| formula | symmetry | theory | result |
|---|---|---|---|
| MgNi10V2O16 | #166 | r2SCAN+U | density ρ 5.67 g/cm³ |
| LuCuO3 | #57 | r2SCAN+U | density ρ 8.23 g/cm³; decomposition energy (negative if stable) 50 meV per atom |